Within r2SCAN meta-GGA, Y3Ge3Si2 in P-62m is found to have a 4d orbital population per Y atom (occupied states) of 2.2, an Y 4d-band center vs. E$_F$ (occupied states) of -2.92 eV, a 4s orbital population per Ge atom (occupied states) of 1.4, a Ge 4s-band center vs. E$_F$ (occupied states) of -8.87 eV, a 4p orbital population per Ge atom (occupied states) of 2.8 and a Ge 4p-band center vs. E$_F$ (occupied states) of -3.52 eV.

Co$_5$Ti$_4$Y in P4/mmm, No. 123 was studied in r2SCAN meta-GGA, where its 4d orbital population per Y atom (occupied states) equals 2.4, its Y 4d-band center vs. E$_F$ (occupied states) equals -2.16 eV, its 3d orbital population per Ti atom (occupied states) equals 2.9, its Ti 3d-band center vs. E$_F$ (occupied states) equals -2.29 eV, its 3d orbital population per Co atom (occupied states) equals 7.8 and its Co 3d-band center vs. E$_F$ (occupied states) equals -2.46 eV.